Simulation summary

According to r²SCAN+rVV10, Ge2 S1 Se3 Sn2 in No. 6 (under biaxial strain of -1.5% in the (001) plane) has a lattice parameter a of 8.935 Å, a b lattice parameter of 3.857 Å, a lattice parameter c of 11.26 Å, a mass per unit volume of 5.575 g/cc, an average nearest-neighbor distance of 2.577 Å and a shortest Ge nearest-neighbour distance of 2.422 Å.
According to DFT (r2SCAN), N4 Nb1 O4 Ta3 in No. 8 (under biaxial strain of -3% in the (100) plane) has a lattice parameter a of 13.36 Å, a b lattice parameter of 3.747 Å, a lattice parameter c of 6.539 Å, a mass per unit volume of 7.956 g/cc, an average nearest-neighbor distance of 1.928 Å and a shortest Nb nearest-neighbour distance of 1.904 Å.
At the DFT (PBE) level, a sheet of Sb2Se2Te shows a lattice parameter a of 4.147 Å, an average nearest-neighbor distance of 2.930 Å, a thickness t measured between outermost atomic centres of 6.995 Å, a shortest Sb nearest-neighbour distance of 2.826 Å and a longest Sb–neighbour distance in the first coordination sphere of 3.033 Å.
At the DFT (PBEsol) level, Ba2TiTe4 in I4/mmm shows a lattice parameter a of 5.270 Å, a lattice parameter c of 17.37 Å, a mass per unit volume of 5.734 g/cc and an average nearest-neighbor distance of 2.908 Å.
According to DFT (PBEsol), body-centered cubic titanium has a lattice parameter a of 3.208 Å, a mass per unit volume of 4.817 g/cc and an average nearest-neighbor distance of 2.778 Å. In the lab, it shows a = 3.307 Å (β (bcc), above 900 °C) and a density of 4.4 g/cm³ (β, bcc, high-temperature phase).
According to DFT (PBE), Co1 Ge3 Lu1 in No. 65 has a lattice parameter a of 4.077 Å, a b lattice parameter of 21.63 Å and a lattice parameter c of 4.032 Å.
According to PBE+U, LiNiVO4 in Imma has a lattice parameter a of 5.833 Å, a b lattice parameter of 5.959 Å and a lattice parameter c of 8.241 Å.
At the DFT (PBE) level, B4 Co4 Tb1 in No. 137 shows a lattice parameter a of 5.008 Å and a lattice parameter c of 6.985 Å. Measurements on it find a = 5.038, c = 7.03 Å (298 K).
At the DFT (PBEsol) level, Ge2Si9C in P3m1 shows a lattice parameter a of 3.751 Å, a lattice parameter c of 18.68 Å, a mass per unit volume of 2.992 g/cc and an average nearest-neighbor distance of 2.252 Å.
According to DFT (PBE), V8CN in P4/mmm (at 6 GPa) has a lattice parameter a of 3.918 Å, a lattice parameter c of 7.820 Å, a mass per unit volume of 5.998 g/cc and an average nearest-neighbor distance of 2.114 Å.
According to PBE+D3(BJ), S1 Te5 Zr3 in No. 156 has a lattice parameter a of 3.834 Å, a lattice parameter c of 19.32 Å, a mass per unit volume of 6.372 g/cc, an average nearest-neighbor distance of 2.814 Å, a shortest S nearest-neighbour distance of 2.560 Å and a longest S–neighbour distance in the first coordination sphere of 2.560 Å.
According to DFT (PBEsol), HfVSe4 in Cmmm has a lattice parameter a of 8.656 Å, a b lattice parameter of 8.778 Å, a lattice parameter c of 3.620 Å, a mass per unit volume of 6.584 g/cc and an average nearest-neighbor distance of 2.502 Å.